DFT results

* monoclinic HfO2 in P21/c, interstitial C, net spin 1 μB at charge +3 and 0 μB at charge +2, in a metastable form at charge +2: DD-r2SCAN (remark: one charge is never the lowest (negative U); such values missed their lab check) E(q = +3, Req of q = +2) − E(q = +3, Req of q = +3) 1.97 eV, Huang–Rhys factor on the q = +3 potential energy surface, starting from the q = +2 structure 51, effective phonon energy ħΩ in charge state +3, along the +3/+2 configuration coordinate 36 meV, E(q = +2, Req of q = +3) − E(q = +2, Req of q = +2) 1.94 eV, Huang–Rhys factor on the q = +2 potential energy surface, starting from the q = +3 structure 46, effective phonon energy ħΩ in charge state +2, along the +3/+2 configuration coordinate 39 meV